DFT results

Q: What does r2SCAN meta-GGA give for the 16 O atoms (those within 4 Å of the defect) at an O vacancy holding two H (charge 0; as two H on metals; the missing O was bonded to 3 Ga; nearest metals Ga at 1.6 Å, Ga at 2.0 Å, Ga at 2.1 Å, Ga at 3.0 Å and Ga at 3.6 Å) in amorphous Ga2O3 (remark: not checked against measurements; a learned potential made the glass)?
A: The mean initial-state O 1s binding-energy shift (relative to the same atoms without the defect) is 0.02 eV.